* O vacancy with added F near the interface of SiO2 on the polar faces of 4H-SiC, 0.9 Å into the a-SiO2 from interface 1, (0001) Si face of 4H-SiC in contact with SiO2: HSE06 (remark: one site in one model; the passivant doesn't stay bonded at the defect; this method missed its lab check) thermodynamic charge-state transition energy (+1/-1) measured from the valence band top of 4H-SiC 2.79 eV, thermodynamic charge-state transition energy (0/-1) measured from the valence band top of 4H-SiC 2.80 eV